Computed values

[SevenNet-0 (machine-learned potential)] A15 IrTi3, Fe substitutional on Ir (Fe_Ir), 1 in 8: substitution energy = 1.89 eV